r2SCAN+rVV10 run on Pca2_1 Hf0.5Zr0.5O2 (101) slab in vacuum (12 cation layers), polarization along the c axis, alternating Hf/Zr layers, bare surfaces (remark: not checked against measurements; it may have no barrier to the lower form; only metastable) finished: interlayer spacing between cation layers 1 and 2 (numbered from the positively polarized surface) = 1.346 Å, interlayer spacing between cation layers 2 and 3 (numbered from the positively polarized surface) = 2.061 Å, interlayer spacing between cation layers 3 and 4 (numbered from the positively polarized surface) = 1.715 Å, interlayer spacing between cation layers 4 and 5 (numbered from the positively polarized surface) = 1.850 Å, interlayer spacing between cation layers 5 and 6 (numbered from the positively polarized surface) = 1.831 Å, interlayer spacing between cation layers 6 and 7 (numbered from the positively polarized surface) = 1.836 Å
rev-vdW-DF2 run on adsorbed AlBrCl on Al-terminated Al3Ti(110) finished: shortest Al-Ti distance (adsorbate Al, surface Ti) = 2.58 Å, minimum Al-Al bond length between adsorbate and surface = 2.87 Å, shortest Br-Al distance (adsorbate Br, surface Al) = 2.85 Å, shortest Cl-Al distance (adsorbate Cl, surface Al) = 2.64 Å, adsorbate Al–Br bond length = 2.40 Å, adsorbate Al–Cl bond length = 2.24 Å